DFT results

DFT-PBE predicts that LaScSi (I4/mmm) has a theoretical density of 4.62 g/cm3, an energy relative to competing phases of 6 meV per atom, a cohesive energy per atom of 4.92 eV per atom and a density of states at the Fermi level of 1.18 per eV per atom.

DFT-HSE06 gives RbLuF4 (R-3m) a calculated lowest direct bandgap of 8.93 eV.

DFT-r2SCAN predicts that MgTaFe4 (F-43m) has a magnetic moment per atom of 1.19 μB/atom.

DFT-PBE gives PdLiH (P4/mmm) a theoretical density of 6.17 g/cm3, an energy relative to competing phases of -23 meV per atom, a cohesive energy per atom of 2.94 eV per atom and a density of states at the Fermi level of 0.18 per eV per atom.